Zr_Sc (site 2 of 2) in tetragonal YSc2InN4 (space group I-4m2, No. 119) (sublattice concentration 1/8) was studied in DFT-PBE, where its energy of substitution equals 0.29 eV.
Within PET-OMat-S (machine-learned potential), Ga_Si in trigonal SiGe (space group P-3m1, No. 164) (sublattice concentration 1/18) is found to have an energy of substitution of 0.13 eV.
A vanadium substitutional on tin (site 2 of 3) in orthorhombic HfSn3O8 (space group Pmmm, No. 47) (sublattice concentration 1/6) was studied in DFT-r2SCAN (remark: doubtful), where its energy of substitution equals -1.78 eV.
Pb_In in 2H delafossite AgInO2 (sublattice concentration 1/8) was studied in DFT-PBE, where its energy of substitution equals 1.81 eV.
Within LAK, Pb_Al in hexagonal AlB2 (space group P6/mmm, No. 191) (sublattice concentration 1/18) (remark: doubtful: it includes the strain energy of another functional's geometry) is found to have an energy of substitution of 6.08 eV.
Within DFT-r2SCAN, C_N (site 2 of 3) in monoclinic HfZrTiN3 (space group C2, No. 5) (sublattice concentration 1/15) is found to have an energy of substitution of 1.37 eV.
Within optB88-vdW, Ge_Si (site 3 of 4) in trigonal SnSi4C5 (space group P3m1, No. 156) (sublattice concentration 1/12) (remark: doubtful: it includes the strain energy of another functional's geometry) is found to have an energy of substitution of 1.29 eV.
Within DFT (LDA), S_N (next to 2 Al and 2 Ga) in monoclinic GaAl2N3 (space group P2, No. 3) (sublattice concentration 1/12) (remark: doubtful: it includes the strain energy of another functional's geometry) is found to have an energy of substitution of 3.06 eV.